Calculated properties

CoAl6 [C2/m], (001) surface, 12.7 Å film | PBEsol | work function: 4.03 eV
TaMoSe₂S₂ [Cm], two-dimensional crystal, 2L | LDA (remark: doubtful) | work function: 5.71 eV
CoCu(100) slab [C2/m], thickness t = 16.2 Å | LDA | work function: 5.23 eV
carbon, N on a lattice site (N_{C}) in a sheet, doped with 12.5% nitrogen, biaxially strained in-plane by +1.5% | HSE06 (remark: doubtful: the k-mesh, or the interpolation on it, may be too coarse) | work function: 3.17 eV